Simulation summary

DFT-r2SCAN predicts that K3PbIrO6 (space group R-3c) has a density-of-states mass of conduction electrons of 14 m_0, an effective conduction band density of states (300 K) of 1.3e+21 cm^-3, a ΔE to next CB (same spin) of 0.00 eV, a hole eff. mass of 0.66 m_0, a density of states effective mass of holes of 3.2 m_0 and a valence-band effective DOS at room temperature of 1.4e+20 cm^-3.